DFT results

ZrRuCuZn (Pmmm, no. 47) | SevenNet-l3i5 (machine-learned potential) (remark: doubtful: it relaxed to a cell whose proportions differ from the given one's by over 8%) | bulk modulus B 146 GPa
HfZrNb₂V₄Ge₄ (I4mm, no. 107) | PET-OMat-S (machine-learned potential) | bulk modulus B 162 GPa
AlGa₅Te₆ (Cm, no. 8) | rVV10 | bulk modulus B 26 GPa
Na₂InYIBr₅ (P1, no. 1) | DFT (PBEsol) | bulk modulus B 16 GPa
HfRh2Ga (I4/mmm) | PET-OMat-S (machine-learned potential) | bulk modulus B 188 GPa
Cd₅SSe₄ (R3m, no. 160) | DFT-LDA | bulk modulus B 58 GPa
Hf₂Ti₂As (P-3m1, no. 164) | HSE06 hybrid DFT | bulk modulus B 112 GPa
YPt₅Al₂ (I4/mmm, no. 139) | DFT (PBEsol) | bulk modulus B 196 GPa
Ga4TeSe2S (Cm) | HSE06+D3(BJ) | bulk modulus B 36 GPa
CaAuGaAl₂ (I4mm, no. 107) | HSE06 hybrid DFT | bulk modulus B 76 GPa
ZrZnGa₂ (P4/mmm, no. 123) | HSE06 hybrid DFT | bulk modulus B 109 GPa
CaRh₂GaSi (I4mm, no. 107) | DFT (PBEsol) | bulk modulus B 116 GPa